r2SCAN predicts that tetragonal MnGa$_{2}$S$_{4}$ (space group P$\bar{4}$2m) has a Mn root mean square displacement (1D RMSD) at 298 K of 0.109 angstrom, a Ga root mean square displacement (1D RMSD) at 298 K of 0.099 angstrom and a S root mean square displacement (1D RMSD) at 298 K of 0.102 angstrom.